r2SCAN+D3(BJ) predicts that a sheet of rhodium gallium selenide RhGaSe3 in P2_1/m (layer count 2) (remark: doubtful: differences from other cells or methods may come from unequal k-meshes, smearings or other settings) has a cleavage energy of 0.35 J/m^2.
WC gives Va_Ag (q = 0) (12-fold site) in intermetallic ScAg8Zn4 in C2/m (cell size N_atoms = 26) a density of states within about 0.4 eV of the Fermi energy of 0.439 states/eV per atom.
LDA predicts that S_i (q = 0) in Y3AsS2 in Immm (pure-element reservoirs, 30-atom supercell) (remark: doubtful: it includes the strain energy of another functional's geometry) has a defect formation enthalpy ΔHf of 0.15 eV.
vdW-DF-cx predicts that the lithium tin arsenide LiSnAs in R-3m has an isotropic shear modulus μ (Hill approximation) of 28.92 GPa, an isotropic Young's modulus in the Voigt–Reuss–Hill (VRH) scheme of 71.03 GPa, an elastic modulus C11 of 90.57 GPa, an elastic modulus C12 of 32.50 GPa and an elastic modulus C13 of 24.63 GPa.
PBEsol gives intermetallic HfPt9Sn2 in P4/mmm a density of states within about 0.4 eV of the Fermi energy of 0.309 states/eV per atom.
PBEsol gives the (11-20) surface of NiCu3 in P-6m2 (5.0 Å film) an average distance from each atom to its closest neighbor of 2.398 angstrom, a z_max − z_min of the slab's atomic positions of 3.593 angstrom and a closest atom–atom distance of 2.344 angstrom.
HSE06 gives a (10-10) film of intermetallic CoPd (approximately 9 Å thick, {211} in cubic notation) a density of states within about 0.2 eV of the Fermi energy of 0.361 states/eV per atom, a spin polarisation near the Fermi level of -39.58 % and a max. atomic spin moment ms of 2.277 Bohr magnetons.
r2SCAN predicts that the (1 1 0) ZnHgSSe surface in P222_1 (8.1-Å-thick slab) has a surface energy γ of 0.26 J/m^2.
PBEsol+DMFT gives Si_C (site 5 of 6) in chromium tantalum niobium carbide Cr3Ta2NbC6 in P3m1 (1-in-24 replacement) a highest long-lived on-site d-electron moment in the paramagnetic (PM) phase of 1.321 Bohr magnetons and a largest instantaneous d-shell moment m_inst of 2.229 Bohr magnetons.
rVV10 gives a sheet of TiVSn2S8 in P2/m (2 layers) (remark: doubtful: the cells may differ in a second way, such as a distortion that only some of them made, so their differences needn't come from the stated change) an electron work function of 6.02 eV.
r2SCAN gives Si_Ga (site 3 of 3) in AlGa3P2As2 in Pm (16.7% Si doping) an a-axis length of 5.489 angstrom, a cell parameter along the b axis of 3.977 angstrom, a unit-cell edge length c of 7.806 angstrom, an average nearest-neighbor distance at the 4-coordinate dopant site of 2.309 angstrom and a change in average atomic volume of -0.963 %.
vdW-DF3-opt1 gives a (100) film of intermetallic TiIrAu (slab thickness of about 13 Å, surface indexed in the ordered cell) an electron work function of 5.02 eV.
AM05 predicts that Zn_Si (10-fold site) in tungsten silicide W3Si4 in I4/mmm (5% Zn doping) has a density of states within about 0.4 eV of the Fermi energy of 0.257 states/eV per atom.
r2SCAN+SOC predicts that Li substituting for Zn (site 1 of 3) in CdZnTe2 in P1 (1 in 6) (remark: doubtful: it includes the strain energy of another functional's geometry) has a substitutional energy of -0.25 eV.
HSE06 gives the (11-20) facet of rubidium zinc phosphide RbZnP in P6_3/mmc (6.1-Å-thick slab) a theoretical band gap of 1.75 eV.
PBEsol predicts that P_Se (next to 2 Sc and 4 Y) in yttrium scandium selenide YScSe2 in P4/mmm (1-in-16 replacement) has a substitutional energy of -0.24 eV.
HSE12s predicts that the (0001) surface of NiCu2 in P-3m1 (12.2 Å film) (remark: doubtful: it includes the strain energy of another functional's geometry) has a surface energy γ of 1.26 J/m^2.
rVV10 predicts that a sheet of ZrHf2S4Te2 in C2/m (1L) (remark: doubtful: the gap is so narrow that the bands may be crossed or inverted) has a theoretical band gap of 0.03 eV.
evGW@r2SCAN gives potassium replacing rubidium (4-fold site) in O2PdRb2 in Cmc2_1 (sublattice concentration 1/12) a theoretical largest spacing between adjacent energy levels near the Fermi level of 3.861 eV and a theoretical energy separation between the highest filled and lowest empty states of 3.861 eV.
PBEsol gives La2PAs in P4/mmm a density of states within about 0.2 eV of the Fermi energy of 0.110 states/eV per atom, an isotropic shear modulus μ (Hill approximation) of 44.37 GPa, an isotropic Young's modulus in the Voigt–Reuss–Hill (VRH) scheme of 111.1 GPa, an elastic modulus C11 of 130.6 GPa, an elastic modulus C12 of 68.99 GPa and an elastic modulus C13 of 24.30 GPa.
r2SCAN predicts that Va_Se (q = 0) (next to 4 Hg) in Hg5CdSe2Te4 in Cm (pure-element reservoirs, 36-atom supercell) (remark: doubtful: it includes the strain energy of another functional's geometry) has a defect formation enthalpy ΔHf of 1.14 eV.
PBEsol predicts that a (001) film of intermetallic Au3In (~10 Å thick) has an a-axis length of 4.713 angstrom, a cell parameter along the b axis of 5.925 angstrom, an average distance from each atom to its closest neighbor of 2.811 angstrom and a distance between the outermost atomic planes of 8.299 angstrom.
HSE06+D3(BJ) predicts that P substituting for S (site 3 of 5) in Hf4NbS10 in C2/m (1 in 30) (remark: doubtful: the cells may differ in a second way, such as a distortion that only some of them made, so their differences needn't come from the stated change) has a density of states within about 0.4 eV of the Fermi energy of 0.030 states/eV per atom.
PBEsol gives P_S in rubidium cobalt sulfide Rb2CoS2 in Ibam (12.5% P doping) (remark: not the ground state; doubtful) an a-axis length of 6.910 angstrom, a cell parameter along the b axis of 12.98 angstrom, a unit-cell edge length c of 5.947 angstrom, an average nearest-neighbor distance at the 2-coordinate dopant site of 2.122 angstrom and a change in average atomic volume of -0.026 %.
r2SCAN predicts that the (0 1 0) Bi2MnMgS4Cl2 surface in C2/m (3.8-Å-thick slab) (remark: not the ground state) has an electron affinity χ of 3.93 eV.
PBEsol gives the vanadium aluminum iron nitride V6AlFeN2 in Amm2 a crystal density of 6.159 g/cc, an average distance from each atom to its closest neighbor of 2.078 angstrom, an a-axis length of 7.824 angstrom, a cell parameter along the b axis of 2.833 angstrom, a unit-cell edge length c of 10.13 angstrom and an average distance d_avg from Fe to the 8 nearest atoms of 2.459 angstrom.
LDA predicts that Mg substituting for Cu in CaYCuTe3 in Cmcm (1 in 6) has a theoretical largest spacing between adjacent energy levels near the Fermi level of 0.589 eV and a theoretical energy separation between the highest filled and lowest empty states of 0.000 eV.
HSE06 predicts that the barium strontium calcium sulfide Ba2SrCaS4 in P2/m has an average distance d_avg from S to the 6 nearest atoms of 3.074 angstrom.
HSE06 predicts that a neutral Ni vacancy in Ni2Se3 in R-3c (30-atom cell) has a density of states within about 0.4 eV of the Fermi energy of 0.431 states/eV per atom.
MACE-MPA-0 (machine-learned potential) gives Cd2Zn2Ca4AsP3 in Pm a ΔHf of -0.70 eV/atom.
r2SCAN+SOC gives the (0 1 0) intermetallic Sr2AgAl surface in P2_1/m (11.6-Å-thick slab) an electron work function of 2.73 eV.
HSE06 predicts that Se_P in cesium sodium copper phosphide CsNaCuP in P2_1/m (1-in-8 replacement) (remark: doubtful) has a substitutional energy of -0.31 eV.